First-principles data

Calculations on HfIr2 in Cmmm with DFT (PBEsol) yield a bulk modulus B of 269 GPa. Calculations on trigonal Y₃C₂ in P3̄m1 with r2SCAN+rVV10 yield a bulk modulus B of 59 GPa. With r2SCAN meta-GGA, we obtain for tetragonal FeNi₅Al₂ in P4/mmm a bulk modulus B of 193 GPa. With r2SCAN meta-GGA, we obtain for tetragonal LaAgF₄ in P4/mmm a bulk modulus B of 74 GPa. Calculations on monoclinic Hf₂Sb₃Te in Cm with r2SCAN+rVV10 yield a bulk modulus B of 85 GPa. Calculations on orthorhombic MgZn₂S₃ in Cmc2₁ with r2SCAN+rVV10 yield a bulk modulus B of 73 GPa. Calculations on Y3Sc2Ge3 in P63/mcm with r2SCAN meta-GGA yield a bulk modulus B of 80 GPa. With DFT (PBEsol), we obtain for In2Ga4O9 in P-3c1 a bulk modulus B of 198 GPa. With r2SCAN meta-GGA, we obtain for orthorhombic Hg₆Tl₂Te in Fmmm a bulk modulus B of 24 GPa. With r2SCAN+rVV10, we obtain for GeSiO4 in P3121 a bulk modulus B of 46 GPa. Calculations on triclinic Fe₈TaO₄(PO₄)₇ in P1 with r2SCAN+U yield a bulk modulus B of 5 GPa. Calculations on cubic NiCu₃ in Pm3̄m with r2SCAN meta-GGA yield a bulk modulus B of 179 GPa. Calculations on LiLaAl in Imma with r2SCAN meta-GGA yield a bulk modulus B of 41 GPa. Calculations on Fe3CoAl4 in P4/mmm with r2SCAN meta-GGA yield a bulk modulus B of 145 GPa. Calculations on monoclinic FeRh₃Sb₈ in P2/m with r2SCAN meta-GGA yield a bulk modulus B of 97 GPa. With r2SCAN meta-GGA, we obtain for V5Au in Cmmm a bulk modulus B of 150 GPa. Calculations on rhombohedral NaTaSb₂ in R3̄m with r2SCAN+rVV10 yield a bulk modulus B of 49 GPa. Calculations on orthorhombic CaGe in Cmcm with r2SCAN+rVV10 yield a bulk modulus B of 53 GPa. Calculations on rhombohedral Ta₁₂Al in R3̄m with r2SCAN meta-GGA yield a bulk modulus B of 194 GPa. With r2SCAN+U, we obtain for tetragonal NaMg₄V₃O₁₂ in I4̄2d a bulk modulus B of 118 GPa. Calculations on PbZrF6 in C2/m with r2SCAN meta-GGA yield a bulk modulus B of 41 GPa. With r2SCAN meta-GGA, we obtain for orthorhombic MoMnAs₂ in Pmn2₁ a bulk modulus B of 119 GPa. Calculations on tetragonal yttrium pyrogermanate with r2SCAN meta-GGA yield a bulk modulus B of 147 GPa. Calculations on tetragonal Nd₄AsS₃ in I4/mmm with r2SCAN+rVV10 yield a bulk modulus B of 90 GPa. With r2SCAN meta-GGA, we obtain for cubic perovskite SrNbO3 in Pm-3m a bulk modulus B of 190 GPa. With r2SCAN+rVV10, we obtain for BiSc2O2 in I4/mmm a bulk modulus B of 89 GPa. With r2SCAN meta-GGA, we obtain for tetragonal Zr₄PdGa in P4/mcc a bulk modulus B of 121 GPa. With r2SCAN meta-GGA, we obtain for cubic ordered Hf₀.₀₆₂₅Ti₀.₉₃₇₅N in Im3̄m a bulk modulus B of 291 GPa. With r2SCAN+U, we obtain for Mg3Ni3MnO8 in R-3m a bulk modulus B of 167 GPa. With r2SCAN+rVV10, we obtain for Sr5GeSb2 in Pnma a bulk modulus B of 30 GPa. With r2SCAN+rVV10, we obtain for alpha-zirconium tungstate a bulk modulus B of 101 GPa. In experiments on it, the bulk modulus is 72.5 GPa (cubic). With r2SCAN meta-GGA, we obtain for hexagonal Zr₇Pt₃ in P6₃mc a bulk modulus B of 114 GPa.